Ba$_2$NF [R$\bar{3}$m], 6 GPa | LDA | volume: 20 Å³/atom